DFT results

Ba₂La₄SO₇ in #160 by r2SCAN+D4 (remark: doubtful) -> hole conductivity effective mass (directional harmonic mean) 2.497 m_0
NaPbSeI in R3m by rMS-RPBEl -> hole conductivity effective mass (directional harmonic mean) 0.974 m_0
Rb₂MgC₂O₆ in #166 by optB88-vdW (remark: doubtful) -> hole conductivity effective mass (directional harmonic mean) 1.855 m_0
Al5AsSb4 in I-4 by PBEsol -> hole conductivity effective mass (directional harmonic mean) 0.186 m_0, G_Hill 30.49 GPa, aggregate Young's modulus Y (VRH) 77.61 GPa, c11 91.47 GPa, c12 36.35 GPa
Zn2In3AlO8 in R-3m by r²SCAN (remark: doubtful) -> hole conductivity effective mass (directional harmonic mean) 1.447 m_0
H₂InBr₅ in #1 by r2SCAN+D3(BJ) -> hole conductivity effective mass (directional harmonic mean) 1.384 m_0
BiTeF in #156 by LDA -> hole conductivity effective mass (directional harmonic mean) 0.433 m_0
MgCd₃S₂Te₂ in #38 by LDA -> hole conductivity effective mass (directional harmonic mean) 0.211 m_0
Hg₃MgZn₃Se₇ in #1 by PBEsol -> hole conductivity effective mass (directional harmonic mean) 0.106 m_0, G_Hill 19.34 GPa, aggregate Young's modulus Y (VRH) 52.01 GPa, highest zone-center phonon frequency of the computed cell 283.7 cm-1, formation energy referenced to the R3 phases of Hg₃Zn₄Se₇ and Hg₃Mg₄Se₇ 1.778 meV per atom, Poisson's ratio νH in the Hill approximation 0.344
In₃AuO₆ in #2 by PBEsol -> hole conductivity effective mass (directional harmonic mean) 1.190 m_0, G_Hill 57.03 GPa, aggregate Young's modulus Y (VRH) 153.1 GPa, highest zone-center phonon frequency of the computed cell 632.4 cm-1, Poisson's ratio νH in the Hill approximation 0.342, polycrystalline longitudinal elastic wave velocity vl 5.269 km/s
Ba₂CN₂I₂ in #12 by vdW-DF-C09 -> hole conductivity effective mass (directional harmonic mean) 1.087 m_0
B4P2AsSb in Pmm2 by LMBJ (remark: doubtful) -> hole conductivity effective mass (directional harmonic mean) 0.301 m_0